Task: estimate the HSE06 result for Pb on Ga's site in GaAlSb2 (space group P-4m2) (an ordered alloy, with the pure elements as reservoirs) (remark: not checked against measurements).
Answer: formation energy with Fermi level in mid gap 1.28 eV, most stable charge with Fermi level in mid gap 1 e and formation energy with Fermi level at valence band top (charge +1) 0.74 eV

Task: estimate the rev-vdW-DF2 with HSE06 band edges result for Mo_{i} in rhombohedral Bi2Te3 (space group No. 166) (Δμ_i = 0 for all elements, relative to the elemental phases) (remark: a lower state may be missing; not checked against measurements).
Answer: formation energy with Fermi level in mid gap 2.08 eV and most stable charge with Fermi level in mid gap 3 e

Q: What does rev-vdW-DF2 with HSE06 band edges give for interstitial Pt in cubic La2O3 (space group Ia-3) (with the pure elements as reservoirs) (remark: a lower state may be missing; not checked against measurements)?
A: The formation energy with Fermi level in mid gap is 2.49 eV and the most stable charge with Fermi level in mid gap is 0.00 e.

Task: estimate the rev-vdW-DF2 with HSE06 band edges result for Ce_{Al} in ordered Ga0.25Al0.75P (space group No. 215) (ordered compound, μ_i set to the pure elements) (remark: not checked against measurements).
Answer: formation energy with Fermi level in mid gap 1.49 eV and most stable charge with Fermi level in mid gap 0.00 e

Task: estimate the r2SCAN with HSE06 band edges result for Mo_{In} in ordered In0.5Al0.5P (space group No. 115) (growth conditions chosen to minimise the dopant's formation energy, chemical potentials of -1.16 eV (Mo) and -0.5 eV (In) referenced to the elements) (remark: not checked against measurements).
Answer: formation energy with Fermi level in mid gap 2.76 eV

Task: estimate the r2SCAN+rVV10 with HSE06 band edges result for Fe_{Mg} in ordered Mg0.5Zn0.5Se (space group No. 115) (ordered compound, μ_i set to the pure elements) (remark: not checked against measurements).
Answer: formation energy with Fermi level in mid gap 2.40 eV and most stable charge with Fermi level in mid gap 0.00 e

Task: estimate the rev-vdW-DF2 with HSE06 band edges result for Pb_{Al} in ordered In0.25Al0.75As (space group No. 215) (ordered compound, μ_i set to the pure elements) (remark: not checked against measurements).
Answer: formation energy with Fermi level in mid gap 2.06 eV and most stable charge with Fermi level in mid gap 1 e

Task: estimate the r2SCAN with HSE06 band edges result for Pd_{i} in ordered Mg0.5Zn0.5O (space group No. 26) (ordered compound, μ_i set to the pure elements) (remark: a lower state may be missing; not checked against measurements).
Answer: formation energy with Fermi level in mid gap 3.98 eV and most stable charge with Fermi level in mid gap 1 e

Task: estimate the HSE06 result for Cr_{Bi} in rhombohedral Bi2Se3 (Δμ_i = 0 for all elements, relative to the elemental phases) (remark: a hybrid suits this metal reservoir poorly; not checked against measurements).
Answer: formation energy with Fermi level in mid gap -0.81 eV, most stable charge with Fermi level in mid gap 0.00 e and formation energy with Fermi level at valence band top (charge 0) -0.81 eV

Q: What does rev-vdW-DF2 with HSE06 band edges give for Sr on Ca's site in CaF2 (space group Fm-3m) (with the pure elements as reservoirs) (remark: not checked against measurements)?
A: The formation energy with Fermi level in mid gap is 0.25 eV and the most stable charge with Fermi level in mid gap is 0.00 e.

Task: estimate the HSE06 result for Ba on Hf's site in HfZrO4 (space group P21) (an ordered alloy, with the pure elements as reservoirs) (remark: a hybrid suits this metal reservoir poorly; not checked against measurements).
Answer: formation energy with Fermi level in mid gap 6.03 eV, most stable charge with Fermi level in mid gap -2 e, formation energy with Fermi level at valence band top (charge 0) 8.55 eV and formation energy with Fermi level at valence band top (charge -2) 11.76 eV

Task: estimate the rev-vdW-DF2 with HSE06 band edges result for Rh on Sc's site in cubic Sc2O3 (space group Ia-3) (on the 8a site with 6 O neighbours at a mean 2.12 Å, with the pure elements as reservoirs) (remark: not checked against measurements).
Answer: formation energy with Fermi level in mid gap 7.61 eV and most stable charge with Fermi level in mid gap 0.00 e